ωB97X-D3(BJ) predicts that gaseous WCl3Br2 (name: dibromotrichlorotungsten) has a net atomic charge of tungsten in the Hirshfeld scheme of 0.46 e, a least positive chlorine partial atomic charge (Hirshfeld) of -0.16 e, a highest Hirshfeld charge on any Cl atom of -0.03 e, a net charge on each Br atom from Hirshfeld population analysis of -0.05 e, a Hirshfeld spin population on the W atom of 0.76 and a lowest spin population on an individual chlorine atom from Hirshfeld analysis of -0.01.
r²SCAN+rVV10 predicts that the band of the antisymmetric C-H stretch of CH2 bonded to two C (mixed with the antisymmetric C-H stretch of CH3 bonded to C; one mode per cell) at the reacting site after the step O-H* + Si(nPr)(OMe)3 → O-Si(nPr)(OMe)2* + MeOH on α-cristobalite SiO₂(101) with a single-silanol density of 4.9 nm⁻² (lateral cell size 1.6 nm²) (remark: not checked against measurements; the product may have lower forms) has a surface-normal component of the infrared intensity per cell of 2.2 km/mol.
rev-vdW-DF2//r²SCAN+rVV10 predicts that the reaction HfH2* + F* + H2(g) → HfH3* + HF(g) at a top Hf atom (originally bonded to 5 F and 1 O) on amorphous HfO₂ surface with an F coverage of 6.7 nm⁻² (lateral cell area of 1.19 nm²) (remark: not checked against measurements; one patch of a glass that a learned potential made; the surface is metastable, as it has a lower form) has a reaction energy ΔE for taking up the ligand of 2.00 eV.
r2SCAN predicts that an O atom (bonded to 2 In, 1 Ga and 1 Zn; 2.70 Å from the defect) at an O vacancy holding two H (charge 0; as two H on metals; the missing O was bonded to 1 In, 1 Ga and 1 Zn; nearest metals Ga at 1.8 Å, Zn at 2.2 Å, In at 2.3 Å, Zn at 2.8 Å and Ga at 3.6 Å) in amorphous InGaZnO₄ (a-InGaZnO₄) (remark: not checked against measurements; a learned potential made the glass; includes a lasting rearrangement of the glass; with the core hole its sign may differ) has an initial-state O 1s core-level shift (CLS) from the mean O binding energy in the defect-free film of 0.07 eV and an initial-state O 1s core-level shift (CLS) from the same atom's binding energy in the pristine structure of -0.31 eV.
rev-vdW-DF2 gives one Ru atom filling a single Ti vacancy 1.8 Å beneath the Si-terminated (111) facet of TiSi₂ (C54) (crystal axes a, b, c in order of increasing length) (remark: this method missed its lab check on pure metals; the clean surface is partly reconstructed) an E_sub (Ru replacing Ti, solid Ru and Ti as references) of 0.78 eV and a solute segregation energy (zero at the corresponding site 4.7 Å deep, negative where this site is more stable) of 0.05 eV.
optB88-vdW//rev-vdW-DF2 gives AlF* and CH₃CH(CH₂)CH₃* formation from Al(CH₃CH(CH₂)CH₃)F* on the CoAl(110) surface terminated by aluminum and cobalt (remark: this method puts whole depositions too far uphill) a ΔE of reaction with adsorbates at infinite separation of -0.10 eV.
PBE0-D3(BJ)//ωB97X-D3(BJ) gives e + GeFBr₂ → Br + GeFBr+ + 2e (dissociative ionization, gas phase) (remark: not checked against measurements) a 0 K thermochemical limit for the reaction of 11.73 eV.
optB88-vdW//rev-vdW-DF2 gives the reaction CH3O* → CH3* + O* on Al/Sc-terminated Al3Sc(111) (remark: the same calculation in rev-vdW-DF2 missed its lab check) an activation barrier relative to the adsorbed reactant of 0.96 eV.